When L12 TiPd3 (+2% (001) biaxial strain) is calculated with MEAM (force field), the strain energy is 3.964 meV atom⁻¹ and the ⟨σ_∥⟩ (tension positive) is 1.956 GPa.
We ran r2SCAN on tetragonal Y2AuIn in P4/mmm and found that its mean atomic volume is 25 A^3/atom.
When TlAsSe2 in R3m (on the lattice of TlAsTe2) is calculated with LC-ωPBE+SOC, the calculated minimum direct band gap is 5.054 eV.
When tetragonal YVIr2Al in I-4m2 is calculated with MACE-MPA-0 (machine-learned potential), the bulk elastic modulus is 137 GPa.
We ran PBEsol on orthorhombic ZrRhPdAg in Pmmm and found that its mean atomic volume is 16 A^3/atom.
We ran HSE06 on cubic Ba2ScRuO6 in Fm-3m (remark: not the ground state) and found that its formation energy per atom is -2.6 eV/atom.
When tetragonal MoPtNi2 in I4/mmm is calculated with PBEsol, the bulk elastic modulus is 270 GPa.
When C40 TiSi2 in P6222 is calculated with HSE06 (remark: without LO-TO splitting), the highest optical phonon frequency at Γ is 398 cm-1.
When MgLu2GeO6 in R3 (-2.4% biaxial strain in the (0001) plane) is calculated with r2SCAN, the strain energy is 16.58 meV atom⁻¹ and the ⟨σ_∥⟩ (tension positive) is -10.19 GPa.
When monoclinic BaPtSb2 in P2/m (using the BaPtAs2 cell parameters) is calculated with MS2, the calculated band gap is 0.0 eV.
When trigonal V6Sn2O in P-3m1 is calculated with MACE-MPA-0 (machine-learned potential) (remark: doubtful: it relaxed to a cell whose proportions differ from the given one's by over 8%), the elastic stiffness constant C44 is 56.24 GPa, the Poisson's ratio (Voigt–Reuss–Hill average) is 0.324, the speed of sound (longitudinal, polycrystalline) is 5.088 km s⁻¹, the shear sound speed (polycrystalline) is 2.597 km s⁻¹ and the Debye temperature from elastic wave velocities is 347.6 K.
When tetragonal AgAlSiS4 in I-4 is calculated with PBEsol, the bulk elastic modulus is 43 GPa.